Computed values

| Crystal | Case | Theory | Remark | Result |
|---|---|---|---|---|
| α-calcium | - | TASK | not checked against measurements | Fermi surface area summed over both spins 18.5 Å⁻²; mean Fermi velocity 6.13 ×10⁵ m/s; density of states at the Fermi level 1.02 states/(eV atom) |
| regular network Ga-O bond near the interface of a-InGa3Zn2O8 with an a-HfO2 overlayer | 2.2 Å into the amorphous InGa3Zn2O8 from interface 1, total charge 0, reaction: Ga-O + HF → Ga-F + H-O | HSE06 | one path at one site in one model; the bonds that change differ from those named; an end point may not be fully relaxed; the path dips below its start; the path dips below its end; the products have a lower arrangement; not checked against measurements | reaction energy (final less initial state) 0.21 eV |
| an interstitial O2 molecule in amorphous In2O3 | at a site beside a void where it rests at charge 0 as a triplet O2 molecule, with O bonded to no metal, and O bonded to In at 2.54 Å | HISS | a learned potential made the glass; not checked against measurements, and a related check on crystals missed; one site in one model | effective correlation energy U 0.61 eV |
| adsorbate-free Cu (100) facet | O atom (bonded to H and C, and to Cu of the surface) of intact adsorbed EtOH, coverage 0.99 per nm² | r2SCAN ΔSCF on r2SCAN+rVV10 geometries | - | core-level O 1s binding energy (from the Fermi level, calibrated to one measured line) 533.00 eV |
| Ge-Ge bond cleavage by aqueous HF in the GeH(SiH3)2-GeH3 cluster model of SiGe | 3 further explicit waters, etchant at 1 mol/L, direct path with no adduct | r2SCAN-D4/SMD//B3LYP-D4 | this method missed its lab check | Gibbs energy of the reactant complex relative to the separated reactants (25 °C) 28.6 kJ/mol; Gibbs energy of the transition state relative to the separated reactants (Ge-F forms, Ge-Ge breaks and 4 H transfers, 25 °C) 164.6 kJ/mol; Gibbs energy of the product complex relative to the separated reactants (25 °C) 54.4 kJ/mol |
| wurtzite-structure AlN with 41.7% of its cation sites occupied by Sc | (0001) film at -1% biaxial strain, one quasi-random Al28Sc20N48 cell, lowest unconstrained path found for polarization reversal in 48 formula units | HSE06 on r2SCAN+rVV10 geometries | - | calculated band gap (at the transition state) 4.2 eV |
| H-occupied O vacancy in amorphous Ga-Zn oxide with Ga:Zn = 1:2 | mean over sites | DD-PBE0 | a learned potential made the glass; not checked against measurements; leaves out levels buried in the valence band, so may be too shallow; some of its traps are shallow in r2SCAN, and may ionise in a larger cell | filled Kohn-Sham defect level relative to the conduction band minimum (charge -1) -2.29 eV |
| SiO2(0001) (α-quartz) with a surface hydroxyl density of 9.7 nm⁻² in the form of geminal silanols | etch step (*O)2SiF(OH) + H2O(g) → (*O)SiF(OH)2 + *OH (H2O breaking the Si-O back bond), 1.44 nm² cell | ωB97M-V//r2SCAN+rVV10 with a CCSD(T) cluster correction | not checked against measurements | adsorption energy before reaction (negative if bound) -0.52 eV; reaction energy (from the separated reactants to the product) 0.00 eV |